Computed values

optB88-vdW run on LiSnBi in F-43m finished: energy of formation = -0.11 eV/atom
PBEsol run on orthorhombic SnGe₃O₈ in No. 65, -2.4% uniaxial strain along [010] finished: mean electron mass = 0.20 m_e
WC run on rhombohedral Al₅P₂As₃ in No. 160 finished: hole mass (harmonic mean over directions) = 0.304 m_e
MACE-MPA-0 (machine-learned potential) run on orthorhombic CoNiF₄ (cobalt nickel fluoride) in No. 65 finished: shear modulus (Hill average) = 40.29 GPa, Young's modulus (Hill average) = 105.9 GPa